Simulation summary

c-Si, silver–hydrogen complex (Ag_Si–H_i), charge -1, spin 1/2, about Cs symmetry, nucleus: Si with 4 Si at 2.35 to 2.36 Å, 3.8 Å from the atom with the most spin, mean of 2 alike, the higher in axial coupling's size of 2 such | HSE06 (remark: not fully relaxed; the isotropic part lacks core polarization) | isotropic ²⁹Si hyperfine parameter A_iso -11.5 MHz | axial spin-dipolar term b of the ²⁹Si A-tensor (A∥ = a_iso + 2b) -2.09 MHz